Calculated properties

α-cristobalite SiO2(101) with 4.9 single silanols per nm², reaction O-AlMe(OiPr)* + OH → O-Al(OH)(OiPr)* + Me (ligand's substitution by a radical; following O-H* + AlMe2(OiPr) → O-AlMe(OiPr)* + CH4; the grafted Al is bonded to one O and one OH of the surface), 1.63 nm² cell
functional: rev-vdW-DF2//r²SCAN+rVV10
remark: not checked against measurements; an electron probably moves on adsorption; the surface has already gained unpaired spins
energy of adsorption before reaction, with negative values for bound states: -1.87 eV

Ge(111) saturated with one H on every outermost Ge atom, reaction Ge-H* + Si2Cl6 → Ge-Si(SiCl3)Cl2* + HCl (ligand exchange on a hydrogen-ended surface; SiCl3 = trichlorosilyl), 1.25 nm² surface cell
functional: HSE06-D3(BJ)//r²SCAN+rVV10
remark: not checked against measurements
energy of adsorption before reaction, with negative values for bound states: -0.56 eV
ΔE$_{rxn}$ from the separated reactants to the separated products: 0.00 eV
ΔE$_{rxn}$ from the separated reactants to the adsorbed products, prior to desorption: -0.24 eV
energy required to desorb the gaseous product: 0.23 eV

Si(111), with one Cl on each top Si atom, etch step (*Si)2SiCl2 + Cl(g) → (*Si)SiCl3 + *Si• (Cl• breaking the Si-Si back bond; once the site has reacted with 1 Cl2), 1.15 nm² cell
functional: rev-vdW-DF2//r²SCAN+rVV10
remark: not checked against measurements; an adsorbed atom starts beneath the surface; includes the strain of a crowded layer; without the halogen atom's spin-orbit coupling
energy of adsorption before the reaction step (negative if bound): -0.52 eV

β-Si$_{3}$N$_{4}$(0001) with a mixed termination of 6.0 OH nm⁻² and 6.0 NH nm⁻², etch step (*N)2Si(OH)2 + H2O(g) → (*N)Si(OH)3 + *NH (H2O breaking the Si-N back bond; once the site has reacted with 1 H2O; the site also has a dative bond to *NH2), 1.50 nm² surface cell
functional: r²SCAN+rVV10
remark: not checked against measurements; the surface is metastable, as it has a lower form
energy change on adsorption of the intact reactant (negative if bound): -0.77 eV